Calculated properties

formula, case, functional, remark, fraction of electrons reflected into another band
"Al-terminated C15 Al2Lu(100) with a flat, clean surface", (1×1) surface cell, DFT (r2SCAN), not checked against measurements, 0.24
"Mo-terminated A15 Mo3Al(110) with a flat, clean surface", "termination with the outermost layer 0.87 Å above the (Al) layer beneath it, primitive surface unit cell", DFT (r2SCAN), not checked against measurements, 0.35
"clean, flat face-centered cubic Ir(511) surface", (1×1) surface cell, DFT (r2SCAN), not checked against measurements, 0.41
"Al/Zr-terminated D023 Al3Zr(001) with a flat, clean surface", "cut with its top layer 2.16 Å above the next (Al) layer, primitive surface cell", DFT (r2SCAN), not checked against measurements, 0.00